Computed values

* a parallel bilayer of SnS2 on GaS in AbbA CaB stacking, sites lettered from the bottom, anions in capitals, strained to a common lattice: optB86b-vdW (remark: not checked against measurements; sensitive to the choice of valence shells) energy relative to AbbA BcA stacking 3.04 meV per unit cell, interlayer spacing between the facing atomic planes 3.063 Å